SiO2: α-quartz with 1 B, 1 Na and 1 H added, and 1 O removed, in charge state +2, structure b1a4ec | r2SCAN | energy from the start -4.12 eV
NaHoCl4 in P2/c, #13 | r2SCAN+rVV10 | volume 26.2 Å³/atom
Lu2MgTe4 in Fd-3m, interstitial H | the study of a defect in HSE06 (on r2SCAN+rVV10's structures) | defect's donor level by HSE06, below the conduction-band bottom 0.56 eV | defect's acceptor level by HSE06, above the valence-band top 0.80 eV | defect's deepest level by HSE06, from the nearer band edge 0.56 eV
SiGe alloy (Ge fraction: 5%, dopant: B, doping level: 10^15.4/cm³, growth temperature: 700 °C) | VASP (PBEsol with hybrid band edges) (remark: in holes, at the solubility limit) | log10 of the doping limit per cm³ 18.76
WSe2:Nb ([Nb] = 10^20.6 cm⁻³, growth temperature 1100 °C, anion share 0.5) | VASP (PBEsol with hybrid band edges) | log10 of the holes per cm³ 20.60 | log10 of the solubility per cm³ 20.86 | supersaturation -0.171 eV
Tl2BaF4 in I4/mmm | HSE06 | calculated band gap 4.05 eV
WTeSe in P-3m1 | HSE06 | calculated least direct gap 1.69 eV
LuGe in Cmcm | PBE | net moment 0.00 μB/atom
TaO(PO4) in Cc | HSE06 | calculated least direct gap 5.30 eV
MoS2:Nb ([Nb] = 10^18.3 cm⁻³, growth temperature 480 °C, anion share 0) | Our DFT code (r2SCAN) (remark: in holes, at the solubility limit) | log10 of the doping limit per cm³ 18.90
La3Mg3Ni2Zn in P-62m, #189, (21-31) facet, spin-unpolarized | r2SCAN | surface energy 0.96 J/m2
KCuSc2Te4 in Cmcm, #63 | r2SCAN+rVV10 | volume 28.1 Å³/atom
potassium hexafluoroantimonate (KSbF6) in R-3, #148 | LDA | energy of formation -2.73 eV/atom
Be2PO3(BO3) in P21, #4 | GW (G0W0 from r2SCAN) | calculated band gap 9.76 eV
Th2CN in I41/amd, #141 | PBE | volume 18.4 Å³/atom
Na7Lu8AuS16 in C2, #5 | r2SCAN | net moment 0.00 μB/atom